Calculated properties

monoclinic HfO2 (space group No. 14), hydrogen–carbon defect pair (H_{i}–C_{O}), at the O site with 3 Hf neighbors (average distance 2.08 Å), spin moment 0 μB in the +1 charge state and 1 μB in the 0 charge state
functional: r2SCAN
remark: it has rearranged away from the named sites; a lower electronic state was found; one charge is never the lowest (negative U); the host also self-traps holes; such energies were too low in their lab check
photon energy of vertical emission on hole capture at charge 0, if radiative: 0.21 eV